First-principles data

1. B8 magnesium telluride: HSE06+D3 computed bandgap 1.46 eV; vs experimental value: MgTe (phase not stated): band gap 3.49 eV
2. SrCa3Ir2Ag2N2 in Fmmm: DFT-r2SCAN average DOS within approximately ±0.4 eV of the Fermi level 0.367 states/eV per atom
3. Ba2 Hf1 O1 S3 in Immm, -0.5% equibiaxial strain in (001): vdW-DF-cx strain energy 0.793 meV atom⁻¹, mean in-plane stress σ_∥ (positive = tensile) -1.087 GPa
4. Ba1 H1 Sb1 in P1, +3% equibiaxial strain in (010): DFT-PBEsol atomic volume 28.7 Å³/atom
5. Al5 N6 Tl1 Zr12 in P-62m: DFT-PBEsol atomic volume 16.3 Å³/atom
6. Co1 In1 S2 in R-3m, same cell size and shape as AuCoS2: sX-LDA computed bandgap 0.00 eV
7. H1 Rh1 S2 in Pmn21: G0W0+BSE median energy of optical excitations 1.764 eV
8. PdSiSe3 in C2/m, +2% uniaxial strain along [100]: r2SCAN+rVV10 computed bandgap 1.17 eV
9. Pd1 Se1 Sn1 Te3 in P3m1, +0.75% equibiaxial strain in (0001): vdW-DF2 computed bandgap 0.00 eV
10. Te1 Ti7 in Fm-3m: DFT-r2SCAN K_0 117 GPa
11. TiOF2 (titanium oxyfluoride) in Cmmm, same cell size and shape as NbOF2: DFT-PBEsol C44 46.55 GPa
12. Ag1 B1 Cd1 Hg1 Se4 in I-4, +1% uniaxial deformation along [100]: PET-OMAD-S (machine-learned potential) atomic volume 23.3 Å³/atom